Computed values

RPBE gives the (31-44) twin boundary in hcp Ru (remark: not checked against measurements) a work of separation of 3.83 J/m². DFT (PBEsol) gives the Σ25 (534)[11-2] symmetric tilt grain boundary in CsCl-type IrAl (remark: not checked against measurements) a work of separation of 3.62 J/m². r2SCAN meta-GGA gives the Σ27 (552)[1-10] symmetric tilt grain boundary in fcc Al (remark: not checked against measurements) a work of separation of 1.53 J/m². DFT (PBEsol) predicts that the B20-CoSi(001)/N (7.8 nm⁻²)/B20-CoSi(001) structure (written bottom/top, parallel close-packed rows) (remark: the same calculation in r2SCAN missed its lab check; an idealized interface; the parted faces rebuild; a lower structure may exist) has a work of separation (at the weakest cut) of 2.60 J/m².